DFT results

the (101) EuFe2As2 surface in I4/mmm (3.7 Å film) was studied in PBEsol, where its surface energy γ equals 1.40 J/m². HfNb2 in P-3m1 was studied in PET-OMAD-S (machine-learned potential), where its V/N equals 18.7 Å³/atom. Within optB86b-vdW, the (001) surface of SrSi2 in P4332 (4.9 Å film) is found to have a work function of 3.46 eV. Within SevenNet-l3i5 (machine-learned potential), a neutral vacancy on the oxygen sublattice (next to 1 Mg and 3 Sc) in MgScAlO4 in R3m (28-atom cell, from the pure elements) is found to have a formation enthalpy of 7.32 eV.